DFT results

* Co2ZrSi2 (I4/mmm), Hf substituting for Co, 1 in 10: hybrid DFT (HSE06) substitution energy 2.39 eV
* UOs2(10-10) (P63/mmc), 9.3 Å thick film: DFT (r2SCAN) density of states within about 0.2 eV of the Fermi level 1.858 states/eV per atom
* CaAu6Ga2 (P-31m), neutral Ga interstitial, 27-atom cell, from the pure elements: SevenNet-0 (machine-learned potential) defect formation energy 0.25 eV
* SnGe3Si10 (R3m), point defect In_Si (site 7 of 10), sublattice concentration 1/30: BEEF-vdW (remark: doubtful: it includes the strain energy of another functional's geometry) substitution energy 1.02 eV
* Ti2RuFe2IrZnGa (I212121): DFT (PBEsol) density of states within about 0.4 eV of the Fermi level 0.863 states/eV per atom, spin polarisation near the Fermi level -52.67 %, largest spin moment on one atom 1.149 μB, energy of mixing from Ti2RuFe2IrGa2 and Ti2RuFe2IrZn2 in the P-4m2 structure 5.989 meV/atom
* A-type terbium(III) oxide(0001), 11.5 Å thick film: DFT (PBEsol) net moment 2.40 μB/atom
* Zr5Al2Sn (Fmmm), point defect Sn_Zr^{0} (14-fold site), supercell of 32 atoms: DFT (r2SCAN) density of states within about 0.4 eV of the Fermi level 0.949 states/eV per atom
* Y5InSe4(100) (I4/m), 9.2 Å thick film: MS-B86bl density of states within about 0.2 eV of the Fermi level 0.413 states/eV per atom